First-principles data

amorphous Zn54Ga29Al17 oxide | r²SCAN+rVV10 (remark: a learned potential made the glass; this method failed its lab check; its conductivities tend to be low) | thermal conductivity at 600 K from Allen-Feldman theory 0.856 W/(m K)
amorphous Al80Mg15Si5 oxide | r²SCAN+rVV10 (remark: a learned potential made the glass; this method failed its lab check; its conductivities tend to be low) | thermal conductivity at 100 K from Allen-Feldman theory 0.572 W/(m K) | thermal conductivity at 150 K from Allen-Feldman theory 0.906 W/(m K) | thermal conductivity at 200 K from Allen-Feldman theory 1.16 W/(m K) | thermal conductivity at 250 K from Allen-Feldman theory 1.35 W/(m K) | thermal conductivity at 400 K from Allen-Feldman theory 1.65 W/(m K) | thermal conductivity at 500 K from Allen-Feldman theory 1.75 W/(m K)
a-Ge0.07Sb0.35Se0.58 | r²SCAN+rVV10 (remark: a learned potential made the glass; this method failed its lab check; its conductivities tend to be low) | thermal conductivity at 600 K from Allen-Feldman theory 0.165 W/(m K)
a-Ge0.07Te0.31Se0.62 | r²SCAN+rVV10 (remark: a learned potential made the glass; this method failed its lab check; its conductivities tend to be low) | thermal conductivity at 100 K from Allen-Feldman theory 0.126 W/(m K) | thermal conductivity at 150 K from Allen-Feldman theory 0.131 W/(m K) | thermal conductivity at 200 K from Allen-Feldman theory 0.133 W/(m K) | thermal conductivity at 250 K from Allen-Feldman theory 0.133 W/(m K) | thermal conductivity at 400 K from Allen-Feldman theory 0.134 W/(m K) | thermal conductivity at 500 K from Allen-Feldman theory 0.135 W/(m K)
a-Sn0.76Mg0.19Ga0.05O1.79 | r²SCAN+rVV10 (remark: a learned potential made the glass; this method failed its lab check; its conductivities tend to be low) | thermal conductivity at 100 K from Allen-Feldman theory 0.438 W/(m K) | thermal conductivity at 150 K from Allen-Feldman theory 0.594 W/(m K) | thermal conductivity at 200 K from Allen-Feldman theory 0.704 W/(m K) | thermal conductivity at 250 K from Allen-Feldman theory 0.781 W/(m K) | thermal conductivity at 400 K from Allen-Feldman theory 0.902 W/(m K) | thermal conductivity at 500 K from Allen-Feldman theory 0.939 W/(m K)
a-Si–C–N (78 at.% Si, 13 at.% C and 9 at.% N, mass density 2.483 g cm⁻³) | r²SCAN+rVV10 (remark: a learned potential made the glass; this method failed its lab check; its conductivities tend to be low) | thermal conductivity at 100 K from Allen-Feldman theory 0.417 W/(m K) | thermal conductivity at 150 K from Allen-Feldman theory 0.578 W/(m K) | thermal conductivity at 200 K from Allen-Feldman theory 0.674 W/(m K) | thermal conductivity at 250 K from Allen-Feldman theory 0.733 W/(m K) | thermal conductivity at 400 K from Allen-Feldman theory 0.813 W/(m K) | thermal conductivity at 500 K from Allen-Feldman theory 0.835 W/(m K)
amorphous Al61Sr25Ti14 oxide | r²SCAN+rVV10 (remark: a learned potential made the glass; this method failed its lab check; its conductivities tend to be low) | thermal conductivity at 100 K from Allen-Feldman theory 0.432 W/(m K) | thermal conductivity at 150 K from Allen-Feldman theory 0.622 W/(m K) | thermal conductivity at 200 K from Allen-Feldman theory 0.761 W/(m K) | thermal conductivity at 250 K from Allen-Feldman theory 0.862 W/(m K) | thermal conductivity at 400 K from Allen-Feldman theory 1.03 W/(m K) | thermal conductivity at 500 K from Allen-Feldman theory 1.09 W/(m K)
a-Ge0.27Se0.73 | r²SCAN+rVV10 (remark: a learned potential made the glass; this method failed its lab check; its conductivities tend to be low) | thermal conductivity at 100 K from Allen-Feldman theory 0.122 W/(m K) | thermal conductivity at 150 K from Allen-Feldman theory 0.132 W/(m K) | thermal conductivity at 200 K from Allen-Feldman theory 0.136 W/(m K) | thermal conductivity at 250 K from Allen-Feldman theory 0.139 W/(m K) | thermal conductivity at 400 K from Allen-Feldman theory 0.142 W/(m K) | thermal conductivity at 500 K from Allen-Feldman theory 0.142 W/(m K)
a-Si–B–C (52 at.% Si, 42 at.% B and 6 at.% C, mass density 2.485 g cm⁻³) | r²SCAN+rVV10 (remark: a learned potential made the glass; this method failed its lab check; its conductivities tend to be low) | thermal conductivity at 600 K from Allen-Feldman theory 0.907 W/(m K)
a-Si-H (27 at.% H, balance Si, mass density 2.288 g cm⁻³) | r²SCAN+rVV10 (remark: a learned potential made the glass; this method failed its lab check; its conductivities tend to be low) | thermal conductivity at 100 K from Allen-Feldman theory 0.375 W/(m K) | thermal conductivity at 150 K from Allen-Feldman theory 0.479 W/(m K) | thermal conductivity at 200 K from Allen-Feldman theory 0.542 W/(m K) | thermal conductivity at 250 K from Allen-Feldman theory 0.582 W/(m K) | thermal conductivity at 400 K from Allen-Feldman theory 0.637 W/(m K) | thermal conductivity at 500 K from Allen-Feldman theory 0.652 W/(m K)
a-Hf0.49Sc0.35La0.16O1.745 | r²SCAN+rVV10 (remark: a learned potential made the glass; this method failed its lab check; its conductivities tend to be low) | thermal conductivity at 100 K from Allen-Feldman theory 0.399 W/(m K) | thermal conductivity at 150 K from Allen-Feldman theory 0.559 W/(m K) | thermal conductivity at 200 K from Allen-Feldman theory 0.678 W/(m K) | thermal conductivity at 250 K from Allen-Feldman theory 0.762 W/(m K) | thermal conductivity at 400 K from Allen-Feldman theory 0.892 W/(m K) | thermal conductivity at 500 K from Allen-Feldman theory 0.931 W/(m K)
amorphous Hf62Sc38 oxide | r²SCAN+rVV10 (remark: a learned potential made the glass; this method failed its lab check; its conductivities tend to be low) | thermal conductivity at 600 K from Allen-Feldman theory 1.06 W/(m K)